Task: estimate the DFT-PBEsol result for CaAuF5 (P-1, no. 2) (-1% isotropic strain within the (001) plane).
Answer: static k value 7.8

Task: estimate the DFT-PBEsol result for LiTlGeF6 (P312, no. 149).
Answer: static k value 8.1

Q: What does DFT (LDA) give for Pb2TeBr2 (R-3m)?
A: The static k value is 33.6.

Task: estimate the DFT-r2SCAN result for ScTaO4 (Cmc21, no. 36).
Answer: static k value 23.6

Task: estimate the DFT-r2SCAN result for ZnAl4As4S (R3m, no. 160) (+0.8% isotropic strain within the (0001) plane).
Answer: static k value 10.3

Task: estimate the DFT-r2SCAN result for Ba4N2HBr (R-3m, no. 166) (+1.5% (0001) biaxial strain, out-of-plane dimension fixed).
Answer: static k value 67.0

Q: What does DFT-PBEsol give for Na2BaS2 (P-3m1, no. 164)?
A: The static k value is 9.9.

Q: What does DFT-r2SCAN give for InBiSb2O6 (Pc, no. 7)?
A: The static k value is 15.3.